K5InSe4 [Pmn2_1, no. 31] by r²SCAN+rVV10 → volume per atom 36.4 Å3/atom
Sn3As2Se [Immm, no. 71] by DFT-r2SCAN → volume per atom 24.7 Å3/atom
Ge2Te5 [R-3m, no. 166] by optB86b-vdW → volume per atom 29.5 Å3/atom
PaSn2Ge [P4/mmm, no. 123] by DFT-r2SCAN → volume per atom 23.0 Å3/atom
Y4ZnS3 [Pm-3m, no. 221] by DFT-r2SCAN → volume per atom 22.1 Å3/atom
YBi15O24 [Pm, no. 6] by DFT-r2SCAN → volume per atom 17.1 Å3/atom
SrCaYInTe4 [P2/m] by DFT-r2SCAN → volume per atom 34.7 Å3/atom
AgBiO2 [Pc, no. 7] by optB86b-vdW → volume per atom 16.6 Å3/atom
Ga2Te5 [I4/m] by r²SCAN+rVV10 → volume per atom 31.4 Å3/atom
Sr4Zn4Sn19 [I-43m, no. 217] by DFT-r2SCAN → volume per atom 30.5 Å3/atom
Li3NiIr5Zn [Cm, no. 8] by DFT-PBEsol → volume per atom 13.2 Å3/atom
Li2NbMoO6 [R3] by DFT-r2SCAN → volume per atom 10.4 Å3/atom
Zn7CoTe8 [F-43m, no. 216] by r²SCAN+rVV10 → volume per atom 27.9 Å3/atom
tetragonal CsN3 by DFT-r2SCAN → volume per atom 21.8 Å3/atom
ZrGeSi [Cmcm, no. 63] by DFT-r2SCAN → volume per atom 17.5 Å3/atom
Ni5O8 [C2/m, no. 12] by r²SCAN+U → volume per atom 9.5 Å3/atom
RbKSi6As6 [Pm] by r²SCAN+rVV10 → volume per atom 25.7 Å3/atom
ZnGaGeN3 [Cc] by DFT-HSE06 → volume per atom 11.4 Å3/atom
Ra3Ac(BO3)3 [R-3, no. 148] by DFT-r2SCAN → volume per atom 16.3 Å3/atom
SrCaZr2O6 [Pmc21] by DFT-r2SCAN → volume per atom 13.4 Å3/atom
BiScGeTe4 [Pnma] by DFT-r2SCAN → volume per atom 33.7 Å3/atom
CaZn3BiSb2Te [P-3m1, no. 164] by DFT-r2SCAN → volume per atom 28.7 Å3/atom
K2Zn3Te4 [Ibam, no. 72] by r²SCAN+rVV10 → volume per atom 30.9 Å3/atom
Al4As2S3 [Cc, no. 9] by r²SCAN+rVV10 → volume per atom 22.4 Å3/atom